Computed values

Q: What does PET-OMat-S (machine-learned potential) give for a neutral vacant Al site (next to 1 C and 3 N) in Al$_6$C$_3$N$_2$ (No. 166) (relative to the pure elements, supercell of 33 atoms)?
A: The defect formation energy is 5.25 eV.

Q: What does rev-vdW-DF2 give for neutral antisite Se on the W sublattice (next to 3 Se and 3 Te) in W$_2$Se$_3$Te (No. 156) (relative to the pure elements, supercell of 24 atoms)?
A: The defect formation energy is 3.11 eV.

Q: What does DFT (r2SCAN) give for a neutral H interstitial in Sr2TiTaO6 (P4/mmm) (30-atom cell, from the pure elements)?
A: The defect formation energy is 2.81 eV.

Q: What does DFT (r2SCAN) give for a neutral O vacancy in Y2O3 (R-3c) (30-atom cell, Y-rich)?
A: The defect formation energy is 0.70 eV.

Q: What does DFT (r2SCAN) give for neutral H in an interstitial position in YTiSi (No. 129) (relative to the pure elements, supercell of 24 atoms) (remark: doubtful: it includes the strain energy of another functional's geometry)?
A: The defect formation energy is -0.81 eV.

Task: estimate the r2SCAN+D3(BJ) result for a neutral Br vacancy in BeBr2 (Ibam) (30-atom cell, Be-rich).
Answer: defect formation energy 2.04 eV

Q: What does PET-MAD-S 1.6 (machine-learned potential) give for neutral antisite Au on the Zn sublattice in AuLiZn$_2$ (No. 225) (relative to the pure elements, supercell of 32 atoms)?
A: The defect formation energy is 0.13 eV.

Task: estimate the revPBE result for neutral antisite Si on the C sublattice (site 2 of 4) in ZrSi$_5$C$_6$ (No. 146) (relative to the pure elements, supercell of 24 atoms) (remark: doubtful: it includes the strain energy of another functional's geometry).
Answer: defect formation energy 3.29 eV

Task: estimate the PBE+D3(BJ) result for a neutral vacant P site in zinc-blende AlP (No. 216) (P-rich limit, 54-atom supercell) (remark: doubtful: it includes the strain energy of another functional's geometry).
Answer: defect formation energy 4.68 eV

Task: estimate the DFT-PBE result for a neutral vacant Ni site in Ni$_3$RuSi$_8$ (No. 221) (relative to the pure elements, supercell of 24 atoms).
Answer: defect formation energy 2.25 eV

Q: What does PBE+D3(BJ) give for the neutral Ti self-interstitial in TiSnTaS$_6$ (No. 156) (relative to the pure elements, supercell of 36 atoms)?
A: The defect formation energy is -1.91 eV.

Q: What does PET-MAD-S 1.6 (machine-learned potential) give for a neutral vacant S site (4-fold site) in hexagonal CuS (Cu-rich limit, 36-atom supercell)?
A: The defect formation energy is 1.13 eV.